First-principles data

| Crystal | System | Theory | Remark | Activation barrier from the separately adsorbed reactants [eV] |
|---|---|---|---|---|
| reaction Ru(EtCp)(dmpd)* + H* → Ru(dmpd)* + EtCpH* on Ru(0001) precovered with 5.0 H per nm² | 1.59 nm² cell, EtCpH: 1-ethylcyclopentadiene, dmpd: 2,4-dimethylpentadienyl | optB88-vdW//rev-vdW-DF2 | the same calculation in rev-vdW-DF2 missed its lab check on clean surfaces' barriers; the search may have missed a lower arrangement of the layer; the path may rise further; only an estimate, as no saddle converged | 1.00 |
| CH2CO* + O* → CHCO* + OH* step on the (111) surface of Ir | - | optB88-vdW//rev-vdW-DF2 | the same calculation in rev-vdW-DF2 missed its lab check | 1.21 |
| CHC(C)O* + O* → CC(C)O* + OH* step on the (321) surface of Mo | - | optB88-vdW//rev-vdW-DF2 | the same calculation in rev-vdW-DF2 missed its lab check | 1.99 |
| RhCl(PF3)2* + Si* → Rh(PF3)2* + SiCl* step on the (111) surface of Rh | - | r2SCAN+rVV10//rev-vdW-DF2 | the same calculation in rev-vdW-DF2 missed its lab check; the saddle is only one stage's, and another may be higher; DFT didn't follow the whole path; the slab's lower magnetic state isn't used | 0.36 |
| elementary step Mo(NH)F6* + H* → Mo(NH)F5* + HF* on β-Mo2N(001) with mixed Mo/N termination | - | rev-vdW-DF2 | this method missed its lab check; only an estimate, as no saddle converged | 1.22 |
| NH3_ad + I_ad → NH2_ad + HI_ad on TiSi(210) (Si-terminated, b < c < a) | - | RPBE//rev-vdW-DF2 | a lower minimum lies just before the saddle | 1.65 |
| reaction Ni(EtCp)* + O* → Ni(cyclo[C(CHCH3)CHCHCHCH])* + OH* on Ni(111) | - | optB88-vdW//rev-vdW-DF2 | the same calculation in rev-vdW-DF2 missed its lab check; the barrier may be too low, as DFT didn't follow the whole path | 0.88 |
| the reaction Ti(N(CH3)2)2Cl2* + Al* → Ti(N(CH3)2)2Cl* + AlCl* on Al-terminated Al3Ti(110) | - | r2SCAN+rVV10//rev-vdW-DF2 | the same calculation in rev-vdW-DF2 missed its lab check; a lower path, on which other bonds change too, may exist | 0.99 |